{"formula": "MoAs", "sg": "P4/nmm", "xc": "LDA", "cell volume per atom [Å³/atom]": 15}
{"formula": "Ga2B4As3Bi3", "sg": "P3m1, No. 156", "xc": "r2SCAN", "cell volume per atom [Å³/atom]": 20}